Calculated properties

Cu at the coincidence-site interface joining W(001) to TiN(001), area per solute 0.80 nm², supercell with 8:9 surface cells, rotation angle 45°, in-plane strains in TiN of -0.2% and -0.2%
functional: RPBE
remark: not checked against measurements; an idealized interface, with no sites tried inside the TiN
energy change on moving the solute from a substitutional site in bulk W to the most stable segregation site: -2.13 eV

aluminum at the [1-10] tilt Σ3 (112) symmetric coincidence-site-lattice grain boundary in BCC W, substitutional at the most compressed W site, one solute per 0.74 nm²
functional: r²SCAN
remark: this method missed its lab check
E_seg vs. substitutional solute in bulk W (E_seg < 0: segregation favored): 0.11 eV